First-principles data

harmonic transition-state theory on r²SCAN+rVV10//rev-vdW-DF2 run on the reaction Ru(EtCp)(dmpd)* → Ru(CH3C(CH)CHC(CH2)CH3)(EtCp)* + H* on Ru(0001), dmpd: 2,4-dimethylpentadienyl (remark: the same calculation in rev-vdW-DF2 missed its lab check on barriers; an adsorbed state has a lower form, perhaps behind a barrier) finished: log10 of the forward rate constant in s⁻¹ (200 °C) = 11.1, log10 of the forward rate constant in s⁻¹ (300 °C) = 11.4, log10 of the forward rate constant in s⁻¹ (400 °C) = 11.6
rev-vdW-DF2 run on adsorbed CH3CHCHC on Ni–Si-terminated NiSi(010) (lattice constants ordered b < a < c) (remark: this method missed its lab check) finished: formation energy (against CH4(g) and H2(g)) = 2.97 eV
HSE06-D3(BJ)//r²SCAN+rVV10 run on otherwise clean AlN(10-10) surface, reaction C2H5* + H* → C2H6(g) (recombinative desorption) at two bonded surface atoms (Al-C2H5 and N-H), periodic surface cell, 1.23 nm² (remark: not checked against measurements) finished: reaction energy (to the separated products) = 1.75 eV, reaction energy (to the adsorbed products, before desorption) = 1.16 eV, desorption energy of the gaseous product = 0.59 eV
r²SCAN+rVV10 run on a rearranged form of fluorinated monoclinic ZrO2(-111), with F, after replacing 0.8 O per nm² by 2 F each, 1.33 nm² cell (remark: a rebuilt layer, which a real surface needn't reach; from a provisional projection) finished: mean F-Zr ICOHP (added F bonded to 2 Zr) = -3.72 eV, mean F-Zr bond order ICOBI (added F bonded to 2 Zr) = 0.41
r²SCAN molecular dynamics run on initially bare Si(100), with buckled dimers (p(2×2)), then modified (added F: 13.5 per nm²), recoil ejection of SiF3 from the surface, kick along the outward normal to the group SiF3 as a whole, which has 1 Si-Si bond to the surface and whose Si lies 1.24 Å below the highest atom, 1.18 nm² cell at 0 K, one trajectory after a recoil of 4.865 eV finished: kinetic energy of the SiF3 along the normal (at 16.03 fs) = 4.14 eV, kinetic energy of the SiF3 along the normal (at 35.89 fs) = 2.86 eV, kinetic energy of the SiF3 along the normal (at 55.22 fs) = 1.88 eV, kinetic energy of the SiF3 along the normal (at 84.64 fs) = 0.89 eV, kinetic energy of the SiF3 along the normal (at 130.41 fs) = 0.32 eV, kinetic energy of the SiF3 along the normal (at 195.79 fs) = 0.23 eV
PBEsol run on 4H-silicon carbide, boron–vacancy pair moving on the carbon sublattice, path: the lowest for long-range travel within one plane, charge +1 (remark: a rival form or path lies close; not checked against measurements) finished: migration volume (positive if pressure raises the barrier) = 2.1 Å³, slope of the migration barrier with tensile biaxial strain in the (001) plane = -71 meV/%, slope of the migration barrier with tensile strain under uniaxial stress along [100] (minimum over orientations) = -173 meV/%, slope of the migration barrier with tensile strain under uniaxial stress along [100] (maximum over orientations) = 132 meV/%
r²SCAN on HSE06 geometries run on baddeleyite-type hafnium oxide, complex formed by fluorine in an interstitial position and hydrogen in an interstitial position (F_i–H_i), q = +1, S = 1/2, approximately C1 symmetry finished: net spin on all the F atoms = 0.08 electrons, net spin on all the H atoms = 0.00 electrons, net spin on all the Hf atoms = -0.02 electrons, net spin on all the O atoms = 0.94 electrons
HSE06 run on alpha-quartz SiO2 (P3221), interstitial Ir, net spin 0 μB at charge -1 and 1 μB at charge -2, in a metastable form at charge -2 finished: mass-weighted displacement ΔQ between the charge states (-1/-2) = 10.97 amu^½ Å, largest displacement of an atom between the charge states (-1/-2) = 0.84 Å